Q: What does HSE06 ΔSCF give for an O atom (bonded to 2 Si at 1.62 to 1.64 Å with an angle of 148°; 4.3 Å from the defect's centre; 1.0 Å into the amorphous SiO2 from the interface) at interstitial H (charge +1; 2.6 Å into the Si from the interface) in a stack of SiO2 on (111)-oriented Si (remark: atoms' shifts narrowly missed their lab check; one small model of the interface)?
A: The O 1s binding energy shift with respect to the same atom without the defect is 0.38 eV.

Q: What does rev-vdW-DF2 give for the surface reaction SiH4* → SiH3* + H* on the Si-terminated MnP-type RhSi(011) surface (axes b < a < c)?
A: The length of the breaking Si-H bond in the transition state is 1.60 Å, the magnitude of the imaginary frequency at the transition state in the rigid-slab approximation is 74 cm-1, the q_Bader(ads) at the TS is 0.02 e and the ΔZPE‡ (forward) is -0.01 eV.

Q: What does RPBE on r²SCAN geometries give for vacancy-assisted titanium migration in iridium in Fm-3m, #225 (on Ir's site, paired with a vacancy of Ir) (remark: the same calculation in r2SCAN missed its lab check on differences between solutes; a lower, disordered structure isn't counted)?
A: The diffusion activation energy at the equilibrium vacancy concentration is 4.04 eV and the activation energy of diffusion at a fixed vacancy concentration is 2.56 eV.

Task: estimate the r²SCAN result for As substituting for Si at the Σ5 (001) twist grain boundary in diamond-cubic Si (substituting on the most compressed Si site, charge +1, one solute atom per 1.48 nm²) (remark: not checked against measurements; no finite-size charge correction).
Answer: E_seg relative to a substitutional site in bulk Si (negative if bound) -0.17 eV

Q: What does r²SCAN+rVV10 give for a wurtzite-phase ZnO(0001) layer between two iridium (111) contacts held at the same potential (8 cation planes thick, fcc Ir strained to fit the film, abrupt single-domain model, at the interface that the polarization points away from) (remark: not checked against measurements)?
A: The interfacial separation (outermost film cations to first electrode plane) is 2.73 Å, the Δz_buckling (first electrode layer) is 0.13 Å, the areal Bader charge density of the nearer half of the electrode is 2.37 e/nm², the ⟨q_Bader⟩ of the film's outermost O atoms is -1.15 e and the maximum protrusion of film oxygen beyond the film's outermost cations is 0.63 Å.

Task: estimate the harmonic transition-state theory on rev-vdW-DF2 result for the reaction Ti(CH3C(CH2)CH3)(N(CH3)2)2Cl* → Ti(N(CH3)2)2Cl* + CH3C(CH2)CH3* on Al-terminated Al3Ti(110) (remark: this method missed its lab check on barriers).
Answer: log10(kf/s⁻¹) at 200 °C 8.6, log10(kf/s⁻¹) at 300 °C 9.6, log10(kf/s⁻¹) at 400 °C 10.3 and log10 kb (s⁻¹ per site, unit coverages) at 300 °C 2.6

Q: What does r²SCAN ΔSCF give for a hydroxyl's O at interstitial H (charge +1) in InGaZnO4 (amorphous, quench rate = 3 K/ps) (remark: a learned potential made the glass; some sites include a lasting rearrangement of the glass)?
A: The 1σ of the O 1s CLS (N = 26 sites) is 0.28 eV.

Task: estimate the r²SCAN+rVV10 result for polar orthorhombic (Pca21) Hf0.5Zr0.5O2 with B on 6.25% of the cation sites and compensating vacancies on 1.56% of the O sites (stress-free, one quasi-random Hf15Zr15B2O63 cell, uniform polarization reversal with oxygen crossing the cation planes, through Pbcm).
Answer: VTS per cation 33.06 Å^3 and computed E_gap (at the transition state) 3.74 eV

Task: estimate the transition-state theory on rev-vdW-DF2//r²SCAN+rVV10 (no better than guessing on published processes) result for the initial uptake of bis(cyclopentadienyl)ruthenium after the inhibitor butylphosphonic acid (100 Pa; a full layer wherever it stays) on clean Ru(0001) vs. amorphous SiO2 with 4.1 OH/nm² (precursor at 10 Pa) (remark: this method missed its lab check on sticking probabilities; first steps on ideal surfaces, not a film's selectivity; one patch of a glass that a learned potential made; the slab has a lower form; this approach missed its lab check on selectivity; uptake on Ru(0001) is rough).
Answer: log10 of the Ru(0001)/SiO2 uptake rate ratio at 150 °C -27.6 and log10 of the Ru(0001)/SiO2 uptake rate ratio at 250 °C -22.2

Q: What does r²SCAN+rVV10 give for La-doped wurtzite Al0.75Sc0.25N with La on 4.17% of cation sites (stress-free, one quasi-random Al34Sc12La2N48 cell)?
A: The mean atomic charge of Al from Bader analysis is 2.49 e, the mean atomic charge of Sc from Bader analysis is 1.88 e, the mean atomic charge of La from Bader analysis is 1.80 e and the mean atomic charge of N from Bader analysis is -2.31 e.

Q: What does PBEsol (partly with r²SCAN force constants) + T-matrix and Boltzmann transport give for the point defect Se_{N} in beta-trisilicon tetranitride in P63/m, #176 (2c (on the threefold axis) N site, charge +1, no free-carrier scattering, averaged over directions) (remark: the same calculation in r2SCAN missed its lab check on dopants that give free carriers; the defect's scattering is probably a little low; this method makes the pure crystal's conductivity far too high)?
A: The kL (300 K, defect conc. 1e17 cm⁻³) is 162 W m-1 K-1, the kL (300 K, defect conc. 1e18 cm⁻³) is 158 W m-1 K-1, the lattice thermal conductivity at 300 K for a defect concentration of 1 × 10¹⁹ cm⁻³ is 133 W m-1 K-1, the lattice thermal conductivity (LTC) with 1 × 10^20 defects/cm^3 at T = 300 K is 71.7 W m-1 K-1 and the phononic thermal conductivity at 300 K with 1 × 10²¹ defects per cubic centimetre is 25.0 W m-1 K-1.

Q: What does PBEsol + Boltzmann transport with a constant mean free path give for LiPdIn2 in Fm-3m, #225 (r2SCAN structure) (remark: not checked against measurements)?
A: The transverse ordinary magnetoresistance Δρ/ρ0 (three-axis mean, B × mean free path = 100 T·nm) is 1.0 %, the transverse ordinary magnetoresistance Δρ/ρ0 (three-axis mean, B × mean free path = 1000 T·nm) is 25 %, the longitudinal orbital magnetoresistance Δρ/ρ at Bℓ = 100 T nm, averaged over three axes is 0.58 % and the longitudinal orbital magnetoresistance Δρ/ρ at Bℓ = 1000 T nm, averaged over three axes is 17 %.

Q: What does LAK + Landauer transport give for the asymmetric 105° grain boundary (-1 -7 0)/(0 0 1) in C49 ZrSi2 (remark: the same calculation in r2SCAN missed its lab check on pure metals' clean boundaries; may not be converged)?
A: The specific resistance is 4.27 fΩ m², the mean electron reflection probability for incidence from the (-1 -7 0) grain is 47.6 %, the mean electron reflection probability for incidence from the (0 0 1) grain is 64.7 % and the area-normalised Landauer conductance, G/A is 0.1314 ×10¹⁵ S/m².

Task: estimate the ωB97M-V/SMD//B3LYP-D4 with no outer waters result for [Au(C6H4N3)(H2O)] in water (linear, singlet, ligand bound by 1 ring N; ligand, in any protonation state: benzotriazole).
Answer: WBI between Au and the donor N atom in the ligand ring 0.49 and Au–OH2 Wiberg bond index 0.27

Q: What does HSE give for the C_{O}–Si_{Hf} center in monoclinic hafnium(IV) oxide in P21/c, #14 (charge +1, spin 1/2, on the O site with 4 Hf at a mean 2.20 Å, about C1 symmetry, nucleus: O with 3 Hf at 2.06 to 2.14 Å, 2.7 Å from the atom with the most spin) (remark: this charge is never the stable one)?
A: The Fermi contact hyperfine coupling a_iso of ¹⁷O is -16.6 MHz, the axial component of the ¹⁷O hyperfine tensor, (A∥ − A_iso)/2 is -3.88 MHz, the ¹⁷O NQCC is -1.04 MHz, the ηQ is 0.80, the N↑ − N↓ in the atom's Voronoi cell is 0.026 electrons and the site-projected net spin of s character (PAW sphere) is 0.002 electrons.

Task: estimate the rev-vdW-DF2 on r²SCAN+rVV10 geometries result for Au single atom on pristine 1H-phase WSe2 monolayer, free-standing (remark: not checked against measurements).
Answer: through-plane migration barrier across the sheet from the landing site 4.55 eV

Task: estimate the r²SCAN ΔSCF on r²SCAN+rVV10 geometries result for a C atom (bonded to H, N and 2 C; C-N 1.47 Å, C-C 1.52 to 1.53 Å) of gaseous N,N'-diisopropyl-N'',N''-dimethylguanidine (Hguan) (isolated molecule).
Answer: C 1s core ionization energy (vacuum-level reference, calibrated using one measured peak) 291.47 eV, shift in C 1s core ionisation energy relative to carbon attached to 4 H in CH4 gas 0.63 eV, C 1s CLS in the initial-state approximation, relative to C bonded to 4 H in an isolated CH4 molecule 1.74 eV and core-hole screening part of the C 1s CLS relative to C coordinated to 4 H in an isolated CH4 molecule -1.11 eV

Task: estimate the HSE06 ΔSCF on r²SCAN+rVV10 geometries result for a surface Zr atom (bonded to 6 O, and to N of the adsorbate; 1.5 Å below the adsorbate-free surface's top heavy atom; one of 2 alike) beside the adsorbed product of the step O-H* + Zr(NMe2)4 → O-Zr(NMe2)3* + HNMe2 on hydroxylated monoclinic ZrO2(-111), with 4.5 bridging OH per nm² (coverage 0.75 per nm²) (remark: its lab check passed, but had no case like this; the product may have lower forms; less sure for a transition metal in a compound).
Answer: Zr 3d5/2 binding energy shift relative to the substrate peak -0.07 eV

Task: estimate the RPBE on rescaled r²SCAN cells result for amorphous TiN (without spin) (remark: not checked against measurements; a learned potential made the glass).
Answer: ρ 4.62 g cm⁻³

Q: What does r²SCAN give for O at the Σ11 (113)[1-10] symmetric tilt grain boundary in bcc Mo (one solute atom per 0.99 nm²) (remark: this method missed its lab check)?
A: The segregation energy at the most stable site, relative to an interstitial site in bulk Mo (negative = favorable segregation) is -2.50 eV.

Task: estimate the ωB97M-V//ωB97X-D3(BJ) result for gaseous Hf(EtCp) (name: (ethylcyclopentadienyl)hafnium) (remark: a ground state's spin is unsure).
Answer: ΔE for anion relaxation from the neutral equilibrium structure -0.04 eV

Q: What does GGA-PBEsol give for the point defect Mg_{Al} in aluminium antimonide in F-43m, #216 (charge -1)?
A: The isotropic on-site force constant of Mg is 5.7 eV/Å².

Q: What does B2GP-PLYP-D3(BJ)//ωB97X-D3(BJ) give for the gas-phase dissociative electron attachment e⁻ + Mo(NtBu)2(NMe2) → Mo(NtBu)(NMe2) + NtBu⁻ (remark: not checked against measurements)?
A: The minimum energy thermochemically required for the reaction at 0 K is 5.04 eV.

Task: estimate the rev-vdW-DF2//r²SCAN+rVV10 result for SiH3(NMe2) adsorbed on a free monolayer of MoS2 (coverage 0.72 per nm², intact) (remark: not checked against measurements).
Answer: binding energy to the surface (negative if bound) -0.45 eV

Task: estimate the ωB97M-V//ωB97X-D3(BJ) result for the gas-phase dissociative electron attachment e⁻ + HfF2(OH) → HfF2⁻ + OH (remark: not checked against measurements).
Answer: minimum energy thermochemically required for the reaction at 0 K 4.63 eV

Q: What does PBE0-D3(BJ)/SMD//B3LYP-D4 give for the aqueous cleavage of the Ga-N bond of Ga(OH)2(H2O)-NHGa(OH)2(H2O) (a cluster model of GaN) by HF2⁻ (3 further explicit waters, etchant at 1 mol/L, a path on which the metal first binds the new group) (remark: this method missed its lab check; includes the metal's uptake of water; the metal may hold too few waters; forms with a further bridge, which can be much lower, were left out)?
A: The relative free energy of the product complex (PC) at 25 °C, with the sum of the isolated reactants set to zero is -29.8 kJ mol⁻¹.

Task: estimate the rev-vdW-DF2 result for Co(CH2CHCH) adsorbed on Si-terminated CoSi2(111).
Answer: nearest-neighbour Co_ads–Si_surf distance 2.29 Å, minimum Co-Co bond length between adsorbate and surface 2.57 Å, nearest-neighbour C_ads–Si_surf distance 1.87 Å, largest Co-C bond length inside the adsorbate 2.14 Å, largest C-H bond length inside the adsorbate 1.10 Å and C–C bond length in the adsorbate 1.42 Å

Q: What does B3LYP-D4/C-PCM with no outer waters give for [HfCl4(H2O)2] in water (octahedral, singlet)?
A: The maximum harmonic vibrational wavenumber is 3800 cm-1.

Task: estimate the HSE06 ΔSCF on r²SCAN+rVV10 geometries result for a C atom (bonded to H and 2 C; one of 4 alike) of intact adsorbed benzotriazole on bare α-Al2O3(0001) (coverage 0.73 per nm²) (remark: its lab check passed, but had no case like this; less sure, as electrons probably drifted into a level that the hole pulls down).
Answer: carbon 1s ionisation energy referred to the adsorbate-free surface's vacuum level after calibration against a single measured line 290.30 eV

Q: What does RPBE on rescaled r²SCAN geometries give for an unsupported 0.41-nm-thick nanosheet with (010) faces, made of titanium disilicide in Fddd, #70 (with a the shortest axis and c the longest, 6 atomic layers, both faces Si-terminated and cut 0.72 Å above the next Ti layer) (remark: partly reconstructed from the ideal cut)?
A: The density of states at the Fermi level is 0.444 states/(eV atom).

Task: estimate the RPBE on rescaled r²SCAN geometries result for an unsupported 1.28-nm-thick nanosheet with (100) faces, made of nickel monosilicide in Pnma, #62 (20 atomic layers, both faces Si-terminated and cut 0.87 Å above the next Ni layer, 300 K, current along [001]) (remark: not checked against measurements).
Answer: ballistic conductance per unit width G/W 6.13 G₀/nm, area-normalized ballistic conductance 0.366 ×10¹⁵ S/m², Sharvin conductance per unit area relative to the bulk value 0.746 and conductivity relative to bulk at the same constant relaxation time 0.391

Task: estimate the harmonic transition-state theory on RPBE//rev-vdW-DF2 result for the reaction Al(CH3CH(CH2)CH3)Cl2* → AlCl2* + CH3CH(CH2)CH3* on Al-terminated RuAl(100).
Answer: log10(kf/s⁻¹) at 200 °C 1.9, log10(kf/s⁻¹) at 300 °C 3.9, log10(kf/s⁻¹) at 400 °C 5.3, log10 kb (s⁻¹ per site, unit coverages) at 300 °C 7.5 and log10 of the reactive uptake coefficient per gas-surface collision at T = 300 °C -4.5